{"compound": "tetragonal TaPdZn2", "space_group": "P4/mmm", "method": "r2SCAN", "E_f [eV/atom]": -0.3}